Computed values

gallium(III) phosphide, Mg_Ga–V_P, charge -3, spin 1/2, about Cs symmetry, nucleus: Ga with 4 P at 2.35 to 2.38 Å, 4.17 Å from the atom with the most spin, mean of 2 alike / PBEsol on HSE06 geometries / N↑ − N↓ in the atom's Voronoi cell 0.026 electrons
4H-SiC [P63mc], Ta on Si's site, 4H polytype, charge -1, spin 1, on the quasi-cubic site of Si, about C3v symmetry, nucleus: Si with 4 C at 1.84 to 1.92 Å, 2.89 Å from the atom with the most spin, mean of 3 alike / PBEsol on HSE06 geometries / N↑ − N↓ in the atom's Voronoi cell 0.060 electrons
baddeleyite-type hafnium dioxide, Y_Hf–Cuᵢ, charge -1, spin 1/2, about C1 symmetry, nucleus: Hf with 7 O at 2.08 to 2.27 Å and 1 Cu at 2.70 Å, 2.7 Å from the atom with the most spin / HSE06 (remark: this charge is never the stable one) / N↑ − N↓ in the atom's Voronoi cell 0.117 electrons / local s-channel spin population (PAW-sphere projection) 0.001 electrons / integrated p spin density inside the atomic PAW sphere 0.002 electrons / integrated d spin density inside the atomic PAW sphere 0.100 electrons
diamond cubic Si [Fd-3m], interstitial Co, charge 0, spin 1/2, about D3d symmetry, nucleus: Si with 4 Si at 2.36 to 2.37 Å, 3.52 Å from the atom with the most spin, mean of 2 alike / r2SCAN on HSE06 geometries (remark: not HSE06's ground state) / N↑ − N↓ in the atom's Voronoi cell 0.002 electrons
corundum (aluminium oxide), Ag_Al, charge 0, spin 1, about C3 symmetry, nucleus: Ag with 6 O at 2.04 to 2.13 Å, part of the defect and with the most spin / HSE06 / N↑ − N↓ in the atom's Voronoi cell 0.849 electrons / local s-channel spin population (PAW-sphere projection) -0.010 electrons / integrated p spin density inside the atomic PAW sphere -0.011 electrons / integrated d spin density inside the atomic PAW sphere 0.887 electrons
zircon-type hafnium orthosilicate, La_Hf–Y_Hf, charge 0, spin 1, about C1 symmetry, nucleus: Si with 4 O at 1.60 to 1.62 Å, 6.25 Å from the atom with the most spin / PBEsol on HSE06 geometries (remark: the defect's images may have set the spin's place) / N↑ − N↓ in the atom's Voronoi cell -0.009 electrons
monoclinic zirconium oxide, Ga_Zr–Ti_Zr, charge 0, spin 1/2, about C1 symmetry, nucleus: O with 1 Ti at 2.08 Å and 3 Zr at 2.19 to 2.38 Å, 2.47 Å from the atom with the most spin / r2SCAN on HSE06 geometries (remark: a lower, rearranged state exists) / N↑ − N↓ in the atom's Voronoi cell 0.085 electrons
diamond (carbon), Au_C, charge -2, spin 1/2, about Cs symmetry, nucleus: C with 4 C at 1.52 to 1.55 Å, 5.36 Å from the atom with the most spin / r2SCAN on HSE06 geometries / N↑ − N↓ in the atom's Voronoi cell 0.013 electrons
rutile stannic oxide [#136], Sc_Sn, charge 0, spin 1/2, about Cs symmetry, nucleus: Sn with 6 O at 2.04 to 2.07 Å, 4.71 Å from the atom with the most spin / DD-PBE0 on HSE06 geometries / N↑ − N↓ in the atom's Voronoi cell 0.000 electrons
HfZrO4 [Pc], La on Zr's site next to Ti on Hf's site, polar orthorhombic phase, Hf and Zr in alternate (001) planes, charge -2, spin 1/2, about C1 symmetry, nucleus: La with 8 O at 2.21 to 2.83 Å, part of the defect, 3.58 Å from the atom with the most spin / HSE06 / N↑ − N↓ in the atom's Voronoi cell 0.001 electrons / f component of the site's PAW-sphere spin magnetisation 0.001 electrons
indium(III) phosphide, As_In, charge +1, spin 1/2, about Td symmetry, nucleus: In with 4 P at 2.55 to 2.56 Å, 4.93 Å from the atom with the most spin, mean of 6 alike / DD-PBE0 on HSE06 geometries / N↑ − N↓ in the atom's Voronoi cell 0.000 electrons
beta-Si3N4 [P63/m], C on Si's site next to Hf on Si's site, charge -3, spin 1/2, about C1 symmetry, nucleus: Si with 4 N at 1.69 to 1.75 Å, 4.06 Å from the atom with the most spin / HSE06 / N↑ − N↓ in the atom's Voronoi cell 0.007 electrons / local s-channel spin population (PAW-sphere projection) 0.002 electrons / integrated p spin density inside the atomic PAW sphere 0.003 electrons / integrated d spin density inside the atomic PAW sphere 0.001 electrons
A-lanthanum(III) oxide, Zn_La, charge +2, spin 3/2, about C3v symmetry, nucleus: La with 7 O at 2.35 to 2.80 Å, 2.77 Å from the atom with the most spin, mean of 6 alike / DD-PBE0 on HSE06 geometries (remark: a lower, rearranged state exists; the ground state is unsure) / N↑ − N↓ in the atom's Voronoi cell -0.005 electrons
diamond-cubic Ge [Fd-3m], Co on Ge's site, at the measured lattice, charge -1, spin 1, about C3v symmetry, nucleus: Co with 4 Ge at 2.36 to 2.39 Å, part of the defect and with the most spin / r2SCAN on HSE06 geometries (remark: sensitive to the k-mesh) / N↑ − N↓ in the atom's Voronoi cell 1.894 electrons
rutile (titania), Tc_Ti, charge +2, spin 1/2, about C2 symmetry, nucleus: Ti with 6 O at 1.93 to 2.07 Å, 3.63 Å from the atom with the most spin, mean of 4 alike / r2SCAN on HSE06 geometries / N↑ − N↓ in the atom's Voronoi cell 0.009 electrons
bixbyite yttrium(III) oxide, F_O–Hf_Y, charge -2, spin 1, on the Y site with 6 O at a mean 2.28 Å, about C1 symmetry, nucleus: Y with 5 O at 2.23 to 2.38 Å, with the most spin / r2SCAN on HSE06 geometries / N↑ − N↓ in the atom's Voronoi cell 0.223 electrons
zinc-blende GaAs [F-43m], Ga on As's site next to a vacancy of As, charge 0, spin 1/2, about C1 symmetry, nucleus: Ga with 3 As at 2.47 to 2.50 Å and 1 Ga at 2.58 Å, 2.58 Å from the atom with the most spin / HSE06 / N↑ − N↓ in the atom's Voronoi cell 0.137 electrons / local s-channel spin population (PAW-sphere projection) 0.034 electrons / integrated p spin density inside the atomic PAW sphere 0.084 electrons / integrated d spin density inside the atomic PAW sphere 0.006 electrons
wurtzite AlN [P63mc], Sn on Al's site, charge 0, spin 1/2, about Cs symmetry, nucleus: Sn with 4 N at 2.10 to 2.16 Å, part of the defect and with the most spin / PBEsol on HSE06 geometries (remark: this charge is never the stable one) / N↑ − N↓ in the atom's Voronoi cell 0.231 electrons
gallium(III) nitride, Ca_Ga–F_N, charge 0, spin 1/2, about C1 symmetry, nucleus: F with 2 Ga at 1.96 to 1.98 Å and 1 Ca at 2.18 Å, part of the defect, 2.65 Å from the atom with the most spin / HSE06 (remark: this charge is never the stable one) / N↑ − N↓ in the atom's Voronoi cell 0.109 electrons / local s-channel spin population (PAW-sphere projection) 0.008 electrons / integrated p spin density inside the atomic PAW sphere 0.031 electrons